Simulation summary

beta-Si₃N₄ (P6₃/m), pair made of the N vacancy and antisite Si on the N sublattice (V_{N}–Si_{N}), charge 0, on the N site with 3 Si at 1.73 Å and the N site with 3 Si at 1.73 to 1.74 Å, atom: Si with 4 Si at 2.14 to 2.33 Å, part of the defect by r2SCAN ΔSCF (remark: such values missed their lab check; the frozen core may make Si's shifts 10 to 20% too large) -> Si 2p core-level binding energy shift from the defect-free crystal -4.02 eV, initial-state contribution to the Si 2p core-level shift relative to the perfect crystal -3.15 eV, screening contribution to the Si 2p binding-energy shift with respect to the pristine crystal -0.87 eV
SiO₂ on the (0001) and (000-1) surfaces of 4H-SiC, Si atom (bonded to 1 O at 1.61 Å, 2 C at 1.86 to 1.88 Å and 1 Si at 2.17 Å; bonded to the added Si; 0.6 Å into the 4H-SiC from the interface at the Si face (0001) of 4H-SiC) at Si on C's site (charge 0; 1.1 Å into the 4H-SiC from the interface at the Si face (0001) of 4H-SiC) in a stack by r2SCAN ΔSCF on HSE06 geometries (remark: atoms' shifts narrowly missed their lab check; one small model of the interface; the frozen core made Si's shifts 12% too large in test molecules) -> Si 2p chemical shift relative to the same atom in the absence of the defect -0.75 eV
SiO₂ on (111) silicon, Si atom (bonded to 3 O at 1.63 to 1.64 Å and 1 Si at 2.38 Å; 1.4 Å from the defect's centre; 2.4 Å into the amorphous SiO2 from the interface) at an O vacancy (charge 0; 2.2 Å into the amorphous SiO2 from the interface) in a stack by HSE06 ΔSCF (remark: atoms' shifts narrowly missed their lab check; one small model of the interface; the frozen core made Si's shifts 12% too large in test molecules) -> Si 2p chemical shift relative to the same atom in the absence of the defect -0.72 eV
diamond cubic Si, pair made of a substitutional Zn impurity and a substitutional Sb impurity (Zn_{Si}–Sb_{Si}), charge -1, atom: Si with 1 Zn at 2.32 Å and 3 Si at 2.33 to 2.34 Å, 2.3 Å from the defect by HSE06 ΔSCF on r2SCAN geometries (remark: such values missed their lab check; one k-point can split like atoms by about 0.3 eV; the frozen core may make Si's shifts 10 to 20% too large) -> Si 2p core-level binding energy shift from the defect-free crystal -1.03 eV